Computed values

At the r²SCAN+rVV10 level, a top Zr atom (originally bonded to 6 F; already out on the surface, 6.4 Å from its lattice site) carrying 2 THF on fluorine-terminated m-ZrO$_{2}$(-111) with a F surface density of 18.0 nm⁻² (in a rebuilt form of the surface, 1.33 nm² cell) (remark: the surface has many rebuilt forms, and lower ones may exist; the surface is metastable, as it has a lower form) shows a Bader net atomic charge (NAC) of Zr of 2.84 e, a Q$_{Bader}$(ligands, total) of 0.24 e, an outward atomic displacement of Zr of -0.08 Å, a shortest bond distance from the Zr atom to the surface of 2.15 Å and a number of bonds still linking the Zr atom to the surface of 3.
At the r²SCAN+rVV10 level, a top Zr atom (originally bonded to 6 F) carrying 2 CH3COO (the surface has 2 F fewer) on β-ZrF4(100) (1.54 nm² cell) shows a Bader net atomic charge (NAC) of Zr of 2.88 e, a Q$_{Bader}$(ligands, total) of -1.26 e, an outward atomic displacement of Zr of -0.05 Å, a shortest bond distance from the Zr atom to the surface of 2.05 Å and a number of bonds still linking the Zr atom to the surface of 5.